{"formula": "B–N bond rupture of B(NH2)(OH)–NHB(NH2)2, a boron nitride cluster model, by water-solvated H3PO4", "case": "1 M etchant, 3 more waters treated explicitly, associative channel", "xc": "B3LYP-D4/C-PCM", "remark": "this method missed its lab check; probably overstates the barrier, as another protonated group would leave first", "Gibbs free energy increase at 25 °C between the two points that define the ωB97M-V barrier [kJ mol⁻¹]": 44.3}
{"formula": "H3O⁺-driven hydrolytic Si–C bond breaking in aqueous solution for SiF3–CH2Cl, a cluster model of an unexposed or plasma-treated low-k film", "case": "1 M etchant, 3 more waters treated explicitly, associative channel", "xc": "B3LYP-D4/C-PCM", "remark": "this method missed its lab check; probably too high, as the hydronium must stay beside the bond", "Gibbs free energy increase at 25 °C between the two points that define the ωB97M-V barrier [kJ mol⁻¹]": 187.0}
{"formula": "the aqueous cleavage of the Si-O bond of Si(OH)3-OH by OH⁻ with N(CH3)4⁺", "case": "3 further explicit waters, etchant at 1 mol/L, its parts already together, associative path", "xc": "B3LYP-D4/C-PCM", "remark": "this method missed its lab check", "Gibbs free energy increase at 25 °C between the two points that define the ωB97M-V barrier [kJ mol⁻¹]": 66.2}
{"formula": "Si-O bond-breaking step in wet etching of SiO2 (modeled by the Si(OH)3-OSi(OH)3 cluster) by liquid water", "case": "associative pathway in pure water, 6 extra explicit H2O", "xc": "B3LYP-D4/C-PCM", "remark": "this method missed its lab check", "Gibbs free energy increase at 25 °C between the two points that define the ωB97M-V barrier [kJ mol⁻¹]": 93.7}
{"formula": "cleavage of Si-O in Si(C6H5)(OH)2-OSiH3(aq) under acid hydrolysis by H3O⁺, cluster model of a low-k dielectric film or silane monolayer", "case": "1 M etchant, 3 more waters treated explicitly, associative channel", "xc": "B3LYP-D4/C-PCM", "remark": "this method missed its lab check; probably too high, as the hydronium must stay beside the bond", "Gibbs free energy increase at 25 °C between the two points that define the ωB97M-V barrier [kJ mol⁻¹]": 89.7}
{"formula": "aqueous-phase scission of the titanium–oxygen bond in Ti(OH)3-OTi(OH)3 (a molecular model for TiO2) by H3PO4", "case": "explicit solvation +1 H₂O, etchant 1 mol·L⁻¹, initial binding of the incoming group at the metal", "xc": "B3LYP-D4/C-PCM", "remark": "this method missed its lab check; rough, as its top isn't a saddle; B3LYP-D4 and ωB97M-V disagree, so the saddle may be misplaced; the metal has fewer neighbors than in many solids, so may react far more easily than its film; the metal may hold too few waters; ωB97M-V's barriers on metals are below measured ones; forms with a further bridge, which can be much lower, were left out", "Gibbs free energy increase at 25 °C between the two points that define the ωB97M-V barrier [kJ mol⁻¹]": 11.9}
{"formula": "aqueous Ge(SiH3)(OH)2-SiH3 + OH⁻ reaction (Ge–Si cleavage, SiGe cluster model)", "case": "1 M etchant, 4 more waters treated explicitly, associative channel", "xc": "B3LYP-D4/C-PCM", "remark": "this method missed its lab check; ωB97M-V's barriers for Ge and SiGe are far above those from measured etch rates", "Gibbs free energy increase at 25 °C between the two points that define the ωB97M-V barrier [kJ mol⁻¹]": 90.9}
{"formula": "aqueous cleavage of the Si-N bond of Si(NH2)2(OH)-N(SiH3)2 (a cluster model of silicon nitride) by the HO2⁻ anion with its O-O bond intact", "case": "1 M etchant, 3 more waters treated explicitly, associative channel", "xc": "B3LYP-D4/C-PCM", "remark": "this method missed its lab check; ωB97M-V's Si-N barriers are far below those from measured etch rates", "Gibbs free energy increase at 25 °C between the two points that define the ωB97M-V barrier [kJ mol⁻¹]": 57.9}
{"formula": "OH⁻ attack on the Si-O bond of Si(OH)3-OH in water", "case": "1 M etchant, 4 more waters treated explicitly, associative channel", "xc": "B3LYP-D4/C-PCM", "remark": "this method missed its lab check", "Gibbs free energy increase at 25 °C between the two points that define the ωB97M-V barrier [kJ mol⁻¹]": 63.9}
{"formula": "F⁻-induced Ge–N scission under aqueous conditions in the GeF3-NHGe(OH)3 cluster model of an oxidized germanium nitride surface", "case": "1 M etchant, 3 more waters treated explicitly, associative channel", "xc": "B3LYP-D4/C-PCM", "remark": "this method missed its lab check", "Gibbs free energy increase at 25 °C between the two points that define the ωB97M-V barrier [kJ mol⁻¹]": 50.3}
{"formula": "aqueous etch step in which OH⁻ breaks the Si-O bond of the Si(CH2Cl)(CH3)2-OSiH3 cluster (a model for a silylated oxide or low-k layer)", "case": "1 M etchant, 3 more waters treated explicitly, associative channel", "xc": "B3LYP-D4/C-PCM", "remark": "this method missed its lab check", "Gibbs free energy increase at 25 °C between the two points that define the ωB97M-V barrier [kJ mol⁻¹]": 75.6}
{"formula": "oxidation of the Si-C linkage of Si(OH)2F-CH2SiH3 (a SiC or SiCO cluster model) by H2SO5 in aqueous solution", "case": "stepwise oxidation mechanism, with 3 additional explicit waters, etchant as a preformed complex at 1 M", "xc": "B3LYP-D4/C-PCM", "remark": "this method missed its lab check", "Gibbs free energy increase at 25 °C between the two points that define the ωB97M-V barrier [kJ mol⁻¹]": 112.2}